First-principles data

Task: estimate the r2SCAN result for niobium gallium carbide MAX phase in P6<sub>3</sub>/mmc.
Answer: energy given off on taking up solid Mg 0.01 eV per Mg atom and mass that the first step takes up as Mg 12.6 %

Task: estimate the r2SCAN result for Hf2NiGa3 in Cm (remark: the crystal is unstable).
Answer: energy given off on taking up solid Mg 0.60 eV per Mg atom